At the PBEsol with spin–orbit coupling level, Sc4Sb3Se [Cmmm] shows a ρa(300 K) of 23 μΩ-cm, a ρ (I ∥ b) at room temperature of 21 μΩ-cm and an electrical resistivity along the c axis at room temperature of 22 μΩ-cm.

According to r²SCAN, Ta4Ti2Ba7O21 [R-3m] (calculated at 600 K) has an a-axis κph within one 100 nm crystallite of 2.0 W m⁻¹ K⁻¹, a grain-interior phonon thermal conductivity parallel to b at 100 nm grain size of 2.0 W m⁻¹ K⁻¹ and an intragranular κ_lat along the c axis (grain size 100 nm) of 1.4 W m⁻¹ K⁻¹.

At the r2SCAN+rVV10 and r2SCAN level, Zn2CdTe3 [Cc] shows a 46 component of the elastic stiffness tensor in Voigt notation of -7.1 GPa.

At the r2SCAN+rVV10 level, SnSe2 [I-42d] (calculated at 600 K) shows a lattice heat conductivity of 0.65 W m⁻¹ K⁻¹, an isotopically pure κph of 0.65 W m⁻¹ K⁻¹, a phonon thermal conductivity for a grain size of 100 nm of 0.58 W m⁻¹ K⁻¹, a thermal diffusivity due to phonons of 0.49 mm²/s, a constant-volume heat capacity of 1.34 MJ/(m³ K) and a heat-capacity-weighted anharmonic linewidth-to-frequency ratio in percent of 4.5.